Calculated properties

[B2GP-PLYP-D3(BJ)//ωB97X-D3(BJ)] the gas-phase ion-pair formation e⁻ + TaCpCl4 → TaCpCl3⁺ + Cl⁻ + e⁻ (remark: not checked against measurements): 0 K thermochemical limit for the reaction = 6.15 eV
[r²SCAN] amorphous In-Ga-Zn-O (In:Ga:Zn = 1:2:1), O atom (bonded to 2 In and 2 Ga; 2.73 Å from the defect) at interstitial H (charge -1; as H on metal; nearest metals Ga at 1.5 Å, Ga at 2.7 Å, In at 2.8 Å, Ga at 3.0 Å and Ga at 3.0 Å) (remark: not checked against measurements; a learned potential made the glass; usually not the lowest form at this charge; includes a lasting rearrangement of the glass; without the cell's charged background, about 0.2 eV higher per unit of positive charge; with the core hole its sign may differ): initial-state O 1s core-level binding energy shift relative to the O average in the defect-free film = 0.67 eV, change in the atom's initial-state O 1s binding energy on introducing the defect = -0.01 eV
[transition-state theory on optB88-vdW//r2SCAN+rVV10] amorphous SiO2 with 4.1 OH per nm², reaction O-[C3H9Si]* + MoO2Cl2 → O-MoOCl2(O[C3H9Si])* at a full inhibitor layer of (diethylamino)trimethylsilane (bound by SiMe3(NEt2) + H* → SiC3H9* + C4H11N; 2.8 per nm²), 1.45 nm² cell, gas at 10 Pa (remark: not checked against measurements; one patch of a glass that a learned potential made; the slab has a lower form; with estimated vibrations): decadic logarithm of the rate coefficient in s⁻¹ for reaction out of the adsorbed state at 400 °C = 0.4
[LAK on r2SCAN geometries] amorphous In-Zn oxide (In:Zn = 1:2), O atom (bonded to 1 In and 3 Zn; 2.55 Å from the defect) at an O vacancy holding two H (charge +2; as one H on metal and a hydroxyl; the missing O was bonded to 2 In and 2 Zn; nearest metals Zn at 1.9 Å, In at 2.0 Å, In at 2.3 Å, Zn at 3.0 Å and Zn at 3.5 Å) (remark: such values missed their lab check; a learned potential made the glass; the sign means little, as η is near 1): C_Q(¹⁷O) = -2.05 MHz
[PBE0-D3(BJ)] gas-phase reaction Ru(CO)4(CNMe) → Ru(CO)4 + CNMe, CNMe: methyl isocyanide (remark: this method missed its lab check): bond-breaking enthalpy at 298 K = 168.9 kJ/mol, reaction entropy at 298 K and 1 bar = 150 J/(mol K)
[r2SCAN-D4/SMD//B3LYP-D4] aqueous cleavage of the Ge-H bond of GeH(GeH3)2-H (a cluster model of germanium) by F⁻ with NH4⁺, 3 further explicit waters, etchant at 1 mol/L, its parts already together, direct path with no adduct (remark: this method missed its lab check; ωB97M-V's barriers for Ge and SiGe are far above those from measured etch rates): free energy of activation ΔG_act (25 °C, max. rise from reactants or any prior minimum) = 135.8 kJ/mol, log₁₀(k_TST/s⁻¹) per bond (25 °C, [preassociated etchant] = 1 M) = -11.0
[r2SCAN+rVV10] initially bare Cu(111), after adsorbing 6.1 I per nm², reaction 1/2 I2(g) → I(surface), 0.66 nm² cell (remark: this method missed its lab check): mean reaction energy between zero coverage and this coverage = -2.07 eV, mean reaction energy between 4.6 nm⁻² and this coverage = -2.06 eV
[transition-state theory on optB88-vdW//r2SCAN+rVV10] pristine (100) surface of TiN, reaction [C4H9S]* + MoF6 → F* + [C4H9S]MoF5* at a full inhibitor layer of butanethiol (bound by BuSH → C4H9S* + ½ H2; 5.6 per nm²), 1.78 nm² cell, gas at 10 Pa (remark: not checked against measurements; from a constrained structure, not a true saddle; in the adsorbed product the ligand only bridges to the surface; other bonds change too; the reference layer relaxed to a lower form; the top may be a constrained point on the way into the layer; with estimated vibrations): log10(k_rev/s⁻¹) at 400 °C = -0.5
[PBE0-D3(BJ)//ωB97X-D3(BJ)] dissociative ionization of gaseous BBr2(SH) into BBr(SH) + Br⁺ + 2 e⁻ by electron impact (remark: not checked against measurements): 0 K thermochemical limit for the reaction = 15.93 eV
[LDA on r2SCAN+rVV10 geometries] a free-standing (101) film of 3 cation layers cut from tetragonal (P42/nmc) HfO2, indexed on a 3.6 × 3.6 × 5.2 Å cell, with 4 × (O replaced by 2 F) on each face per 45 Å² cell (remark: not checked against measurements): bulk energy difference ΔE, parent phase minus monoclinic (P21/c) phase = 114.6 meV per cation
[scalar-relativistic r2SCAN] titanium–manganese neutral-atom pair in isolation, lowest electronic state found: highest occupied one-electron energy level at an internuclear separation of 0.5 Å = -3.78 eV, highest occupied one-electron energy level at an internuclear separation of 0.6 Å = -3.63 eV, highest occupied one-electron energy level at an internuclear separation of 0.7 Å = -3.49 eV, highest occupied one-electron energy level at an internuclear separation of 0.8 Å = -3.22 eV, highest occupied one-electron energy level at an internuclear separation of 0.9 Å = -3.13 eV, highest occupied one-electron energy level at an internuclear separation of 1 Å = -3.08 eV
[r2SCAN+rVV10] rock-salt MgO, (111) film at -1% biaxial strain, space group R-3m, pseudocubic axes a ≤ b ≤ c (remark: not checked against measurements): length of lattice vector a = 4.164 angstrom, length of lattice vector b = 4.164 angstrom, unit-cell edge length c = 4.164 angstrom, volume per formula unit = 18.05 Å3, largest absolute difference between a cell angle and 90° = 0.5 degrees
[r²SCAN] amorphous In-Ga-Zn-O (In:Ga:Zn = 1:1:2), O atom (bonded to 2 In and 2 Zn; 3.36 Å from the defect) at an O vacancy holding one H (charge -1; as H on metal; the missing O was bonded to 1 Ga and 2 Zn; nearest metals Ga at 1.8 Å, Zn at 2.0 Å, Zn at 2.6 Å, Zn at 3.2 Å and Zn at 3.7 Å) (remark: not checked against measurements; a learned potential made the glass; it may ionize in a larger cell; metals trap two of the electrons, and in HSE06 such forms are almost never as stable as charge +1; includes a lasting rearrangement of the glass; without the cell's charged background, about 0.2 eV higher per unit of positive charge; with the core hole its sign may differ): initial-state O 1s core-level binding energy shift relative to the O average in the defect-free film = -0.39 eV, change in the atom's initial-state O 1s binding energy on introducing the defect = 0.18 eV
[ωB97X-D3(BJ)] transition state of the gas-phase ligand exchange CoCp2 + AlCl3 → CoCpCl + AlCpCl2, doublet path, step 1 of 2 (remark: spin-contaminated): length of the Co–C bond that is cleaved in the reaction = 2.07 angstrom, MBO(Co–C) for the bond broken during the reaction = 1.42, length of the Al–Cl bond that is cleaved in the reaction = 2.15 angstrom, MBO(Al–Cl) for the bond broken during the reaction = 0.98, Co–Cl separation for the bond created by the reaction = 2.94 angstrom, cobalt-chlorine bond order from Mayer analysis for the bond that the reaction forms = 0.18
[r2SCAN+rVV10] bare Mo(110), tricarbonyl(cycloheptatriene)molybdenum adsorbed, 1.12 nm² cell (remark: the adsorbed molecule has a nearly broken bond): adsorption-induced dipole moment per cell, positive if its positive end points away from the surface = 0.35 e Å, work function change upon adsorption = -0.63 eV, zero-point vibrational energy correction to E_ads = -0.24 eV, harmonic entropy change of adsorption, ΔS_ads(250 °C, 1 bar) = -244 J/(mol K)
[harmonic transition-state theory on optB88-vdW//rev-vdW-DF2] reaction Ru(cymene)(tmm)* + O* → Ru(tmm)* + cyclo[C(CH(CH3)2)CH(O)CHC(CH3)CHCH]* on Ru(0001), cymene: p-cymene, tmm: trimethylenemethane (remark: the same calculation in rev-vdW-DF2 missed its lab check on barriers; the path may rise further; only an estimate, as no saddle converged): log₁₀(k_1/s⁻¹), forward step, per site with θ = 1 for each adsorbed reactant, T = 200 °C = -8.9, log₁₀(k_1/s⁻¹), forward step, per site with θ = 1 for each adsorbed reactant, T = 300 °C = -4.9, log₁₀(k_1/s⁻¹), forward step, per site with θ = 1 for each adsorbed reactant, T = 400 °C = -2.0, log10 of the backward rate constant in site⁻¹ s⁻¹ at 300 °C and unit coverages = -15.7
[r2SCAN + T-matrix and Boltzmann transport] C (Fd-3m), In on C's site, charge -1, no free-carrier scattering, 1e20 defects/cm³ (remark: this method missed its lab check on dopants that give free carriers): κ_ph at 300 K for a 20 nm phonon-boundary scattering length = 61.5 W m-1 K-1, κ_ph at 300 K for a 100 nm phonon-boundary scattering length = 162 W m-1 K-1, κ_ph at 300 K for a 1000 nm phonon-boundary scattering length = 289 W m-1 K-1
[r2SCAN+rVV10] polar orthorhombic (Pca21) ZrO2 with Gd on 12.5% of the cation sites and Ta on 12.5% of the cation sites, stress-free, one quasi-random Zr24Gd4Ta4O64 cell: effective coordination number around O = 3.3, average bond length of O = 2.138 angstrom
[a collision-limit estimate on r2SCAN-D4//PBE0-D3(BJ) with Lindemann falloff] gas-phase reaction CH3CHNCH3 → CH3CHNCH2 + H (remark: not checked against measurements): log10 of an upper bound on the rate constant in s⁻¹ at 300 °C, in 100 Pa of N2 = -14.2
[LAK] F_i defect in a W(001)–orthorhombic Hf0.5Zr0.5O2–W(001) heterostructure, 1.9 Å from the electrode's outer plane at interface 1, 7.5×10¹³ per cm² (remark: one site in one model; far spins add noise; not checked against measurements): formation energy at the metal gate Fermi level, chemical potential from F2 molecules = -4.59 eV
[detailed balance with unit sticking on RPBE//rev-vdW-DF2] HF adsorbed on Mo/N-terminated β-Mo2N(001) (remark: the same calculation in rev-vdW-DF2 missed its lab check on binding energies): log₁₀ of the desorption rate coefficient in s⁻¹ at 200 °C = 13.1, log₁₀ of the desorption rate coefficient in s⁻¹ at 300 °C = 13.4, log₁₀ of the desorption rate coefficient in s⁻¹ at 400 °C = 13.5
[PBEsol ΔSCF on r2SCAN geometries] beta-Si3N4 (P63/m), Al–C complex (Al_Si–C_Si), charge -1, atom: C with 4 N at 1.45 to 1.58 Å, part of the defect (remark: such values missed their lab check): C 1s BE shift referenced to the carbon-on-silicon defect with charge 0 = -0.66 eV
[PBE0-D3(BJ)//ωB97X-D3(BJ)] the gas-phase ion-pair formation e⁻ + Ir(EtCp)(CO)2 → Ir(CO)2⁻ + EtCp⁺ + e⁻ (remark: not checked against measurements; a ground state's spin is unsure): 0 K thermochemical limit for the reaction = 9.92 eV
[r2SCAN+rVV10] Li in place of Zn at the 180° domain wall on (21-30) in wurtzite ZnO, an IDB* with a kink every 2½ cells, whose step moves those kinks, charge -1, one defect per 89 Å² of wall: shortest Li bond length at the most stable site at the domain wall = 1.93 angstrom, Li Bader charge at the energetically favored wall site = 0.89 e, min. Li bond length (preferred domain) = 1.95 angstrom, Bader partial charge of the lithium atom in its preferred domain = 0.89 e
[HSE06 (partly with r2SCAN force constants) + T-matrix] cubic GaAs, As-site O, charge -1, O relaxed off the site (remark: not checked against measurements; the defect's scattering is probably a little low; a weak resonance can come from the cell's size; from a small supercell, whose images affect the defect strongly): resonant frequency of phonon–defect scattering = 1.2 THz
[ωB97M-V/SMD//B3LYP-D4 with no outer waters and a literature proton hydration energy] the aqueous equilibrium [Ce(H3SiO4)(H2O)7]²⁺ ⇌ [Ce(H3SiO4)(OH)(H2O)6]⁺ + H⁺, ligand, in any protonation state: silicate (remark: this method missed its lab check; the method's mean absolute error on like measurements is 4.1 log units): acid ionization constant (pK_a) at 25 °C = 9.0, standard free energy of reaction (ΔG°_r, 25 °C) = 51.6 kJ/mol
[ωB97X-D3(BJ)] gas-phase abstraction Ru(CH2CHCHCH2)(PhEt) + CH3 → Ru(cyclo[C(CH2CH2)CHCHCHCHCH])(CH2CHCHCH2) + CH4, PhEt: ethylbenzene: r(C–H) of the reacting bond in the first reactant = 1.10 angstrom, Mayer's bond order for the reacting carbon-hydrogen bond in the first-listed reactant = 0.97, Hirshfeld partial charge on the Ru atom of the first reactant = 0.32 e, Hirshfeld (stockholder) charge on the carbon atom at the site of reaction in the first reactant = -0.12 e
[r²SCAN] heavily doped SiGe (F-43m) with 3.12% substitution of Si by Ga ([Ga] = 7.3×10²⁰ cm⁻³), ordered alloy, periodic array of neutral dopants, at the undoped r2SCAN lattice, no spin-orbit coupling (remark: not checked against measurements): valence band maximum relative to the Fermi level in the undoped crystal with the same hole density and a uniform neutralising background = 0.295 eV
[r²SCAN] a-InGaZnO4 at a low density of 4.75 g/cm³, Zn atom (bonded to 4 O; 3.38 Å from the defect) at an O vacancy holding one H (charge +1; as H on metal; the missing O was bonded to 3 In; nearest metals In at 1.9 Å, In at 2.1 Å, In at 2.1 Å, Zn at 3.2 Å and Zn at 3.4 Å) (remark: not checked against measurements; a learned potential made the glass; without the cell's charged background, about 0.2 eV higher per unit of positive charge; with the core hole its sign may differ): initial-state Zn 1s core-level binding energy shift relative to the Zn average in the defect-free film = 0.27 eV, change in the atom's initial-state Zn 1s binding energy on introducing the defect = -0.11 eV
[HSE06 on r2SCAN geometries] amorphous In-Ga-Zn oxide (In:Ga:Zn = 3:1:1), In atom (bonded to 6 O; to 5 O without the defect; 2.61 Å from the defect) at interstitial H (charge +1; as a hydroxyl; nearest metals In at 2.6 Å, In at 2.6 Å, In at 3.0 Å, Ga at 3.2 Å and In at 3.8 Å) (remark: such values missed their lab check, which had only other elements; a learned potential made the glass; the sign means little, as η is near 1): ¹¹⁵In NMR quadrupolar coupling parameter C_Q = 305 MHz
[HSE06 (partly with r2SCAN force constants) + T-matrix and Boltzmann transport] zinc-blende SiC, Si-site La, charge -1, no free-carrier scattering, 1e20 defects/cm³, 300 K, relaxation-time approximation (remark: the same calculation in r2SCAN missed its lab check on dopants that give free carriers; the defect's scattering is probably a little low; may not be converged in the phonon mesh; from a small supercell, whose images affect the defect strongly): phonon frequency f_50 at 50% of the accumulated κ_ph = 5.9 THz, phonon MFP at 50% thermal conductivity accumulation = 97 nm
[r2SCAN+rVV10] Ca and Ti co-doped wurtzite GaN (16.7% and 16.7% of cation sites, respectively), (0001) film at -2% biaxial strain, one quasi-random Ga32Ca8Ti8N48 cell (remark: not checked against measurements): unit-cell dimension a = 3.234 angstrom, cell parameter c = 5.339 angstrom